DFT results

At the r2SCAN+rVV10 on r2SCAN geometries level, decohesion at a (111) layer of interstitial hydrogen atoms in Rh (space group Fm-3m, no. 225) (hydrogen sheet concentration 5.33/nm², equivalent to 1 in every 3 primitive planar cells, neutral supercell, split at an interlayer distance of 2.19 Å) (remark: not checked against measurements; r2SCAN probably overstates the clean faces' magnetism) shows a change in the work of rigid separation from the pure host value, per hydrogen atom of -0.75 eV, a rigid-block cohesive strength estimated at the separation of maximum traction in r2SCAN of 33.4 GPa and a relative change in cohesive strength vs. the pure crystal (estimated at the r2SCAN peak-stress separation) of -10.2 %.